Calculated properties

crystal	case	theory	remark	ΔE$_{B}$(O 1s, initial state) with respect to the pristine-film O average [eV]	ΔE$_{B}$(O 1s, initial state) with respect to the same site in the defect-free cell [eV]
amorphous InGaZnO$_{4}$ (a-InGaZnO$_{4}$)	O atom (bonded to 1 In and 2 Ga; 2.80 Å from the defect) at interstitial H (charge -1; as H on metal; nearest metals Zn at 1.7 Å, In at 1.8 Å, Ga at 2.9 Å, Zn at 3.0 Å and In at 3.2 Å)	DFT-r2SCAN	not checked against measurements; a learned potential made the glass; usually not the lowest form at this charge; includes a lasting rearrangement of the glass; without the cell's charged background, about 0.2 eV higher per unit of positive charge; with the core hole its sign may differ	0.10	-0.02
amorphous In-Zn oxide (In:Zn = 1:1)	O atom (bonded to 2 In and 2 Zn; 3.28 Å from the defect) at an O vacancy holding one H (charge -1; as H on metal; the missing O was bonded to 1 In and 3 Zn; nearest metals Zn at 1.8 Å, Zn at 2.1 Å, In at 2.2 Å, Zn at 2.4 Å and Zn at 3.3 Å)	DFT-r2SCAN	not checked against measurements; a learned potential made the glass; it may ionize in a larger cell; metals trap two of the electrons, and in HSE06 such forms are almost never as stable as charge +1; without the cell's charged background, about 0.2 eV higher per unit of positive charge; with the core hole its sign may differ	-0.19	0.08
amorphous InGaZnO_x (In/Ga/Zn molar ratio 1/3/6)	O atom (bonded to 1 Ga and 2 Zn; 2.93 Å from the defect) at an O vacancy holding two H (charge +2; as one H on metal and a hydroxyl; the missing O was bonded to 1 In, 1 Ga and 2 Zn; nearest metals Ga at 1.9 Å, Zn at 2.0 Å, Zn at 2.2 Å, In at 3.1 Å and Ga at 3.5 Å)	DFT-r2SCAN	not checked against measurements; a learned potential made the glass; without the cell's charged background, about 0.2 eV higher per unit of positive charge; with the core hole its sign may differ	-0.33	0.03
amorphous In-Zn-O with In:Zn = 1:3	O atom (bonded to 1 In and 2 Zn; to 1 In and 3 Zn without the defect; 3.03 Å from the defect) at an O vacancy holding one H (charge +1; as H on metal; the missing O was bonded to 1 In and 3 Zn; nearest metals Zn at 1.9 Å, Zn at 1.9 Å, Zn at 2.5 Å, In at 2.7 Å and In at 3.3 Å)	DFT-r2SCAN	not checked against measurements; a learned potential made the glass; the structure isn't a minimum in HSE06; without the cell's charged background, about 0.2 eV higher per unit of positive charge; with the core hole its sign may differ	-0.53	-0.12
amorphous Ga$_{2}$O$_{3}$ (a-Ga$_{2}$O$_{3}$)	O atom (bonded to 3 Ga; 3.04 Å from the defect) at interstitial H (charge -1; as a hydroxyl; nearest metals Ga at 2.4 Å, Ga at 2.7 Å, Ga at 2.8 Å, Ga at 2.9 Å and Ga at 3.1 Å)	DFT-r2SCAN	not checked against measurements; a learned potential made the glass; metals trap two of the electrons, and in HSE06 such forms are almost never as stable as charge +1; without the cell's charged background, about 0.2 eV higher per unit of positive charge; with the core hole its sign may differ	-0.13	0.03
amorphous Ga-Zn-O with Ga:Zn = 5:1	O atom (bonded to 3 Ga; 3.02 Å from the defect) at interstitial H (charge -1; as H on metal; nearest metals Zn at 1.7 Å, Ga at 1.7 Å, Zn at 3.1 Å, Ga at 3.2 Å and Zn at 3.2 Å)	DFT-r2SCAN	not checked against measurements; a learned potential made the glass; usually not the lowest form at this charge; includes a lasting rearrangement of the glass; without the cell's charged background, about 0.2 eV higher per unit of positive charge; with the core hole its sign may differ	0.24	-0.23
amorphous In-Ga-Zn oxide (In:Ga:Zn = 1:3:2)	O atom (bonded to 1 In, 2 Ga and 1 Zn; 2.65 Å from the defect) at an O vacancy holding two H (charge +2; as one H on metal and a hydroxyl; the missing O was bonded to 2 In, 1 Ga and 1 Zn; nearest metals Ga at 1.7 Å, In at 2.2 Å, Zn at 2.6 Å, In at 2.7 Å and Ga at 3.7 Å)	DFT-r2SCAN	not checked against measurements; a learned potential made the glass; without the cell's charged background, about 0.2 eV higher per unit of positive charge; with the core hole its sign may differ	1.02	0.39
amorphous In$_{2}$O$_{3}$ (a-In$_{2}$O$_{3}$)	O atom (bonded to 4 In; 3.03 Å from the defect) at interstitial H (charge -1; as H on metal; nearest metals In at 1.8 Å, In at 2.3 Å, In at 2.5 Å, In at 2.5 Å and In at 3.2 Å)	DFT-r2SCAN	not checked against measurements; a learned potential made the glass; usually not the lowest form at this charge; without the cell's charged background, about 0.2 eV higher per unit of positive charge; with the core hole its sign may differ	0.13	-0.07